crystal & space group & system & theory & surface energy [J m-2] \\
\hline
Gd2MgGeO6 & P21/c, No. 14 & (112)-oriented surface & r2SCAN & 1.40 \\
ordered Mg0.5Cd0.5S & R32, No. 155 & (11-20)-oriented surface & r2SCAN & 0.36 \\
Ti-Nb-Rh compound TiNbRh2 & I4/mmm, No. 139 & (101)-oriented surface & r2SCAN & 2.30 \\
Mg2Al6B2C5 & R-3c, No. 167 & (11-26)-oriented surface & r2SCAN & 1.71 \\